First-principles data

PBEsol predicts that In-site As (As_In) in chalcopyrite silver indium sulfide (I-42d, no. 122) (1 in 10) has a substitutional energy of 2.06 eV.
PBEsol gives CsRbSr2Sb2 (P4mm, no. 99) a directionally averaged hole effective mass (harmonic mean) of 0.737 m₀, a Voigt–Reuss–Hill shear modulus of 6.93 GPa, a Young's modulus (Voigt–Reuss–Hill average) of 18.20 GPa, an enthalpy of mixing ΔH_mix from the P4/nmm end members RbSrSb and CsSrSb of 1.524 meV per atom, a Poisson's ratio from the Hill-averaged bulk and shear moduli of 0.313 and a longitudinal sound speed in the polycrystalline material of 2.556 km s⁻¹.